At the DFT (r2SCAN) level, an In atom (bonded to 6 O; 2.69 Å from the defect) at interstitial H (charge -1; as a hydroxyl; nearest metals In at 2.7 Å, In at 2.7 Å, Ga at 2.9 Å, In at 3.0 Å and In at 3.0 Å) in non-crystalline In-Ga oxide of metal composition In:Ga = 1:1 (remark: not checked against measurements; a learned potential made the glass; metals trap two of the electrons, and in HSE06 such forms are almost never as stable as charge +1; without the cell's charged background, about 0.2 eV higher per unit of positive charge; with the core hole its sign may differ) shows an initial-state In 1s binding-energy shift (relative to its element's mean in the defect-free film) of -0.24 eV and an initial-state In 1s binding-energy shift (relative to the same atom without the defect) of -0.01 eV.
According to RPBE, S at the asymmetric 60° grain boundary (-9 3 4)/(-5 -1 20) in C11b MoSi2 (lowest arrangement found, 3.32 solute atoms per nm²) (remark: not checked against measurements; the solute changed the boundary's structure; a lower structure may exist) has a segregation energy from its most stable site in bulk MoSi2 (negative if bound) (mean per solute atom) of -6.30 eV.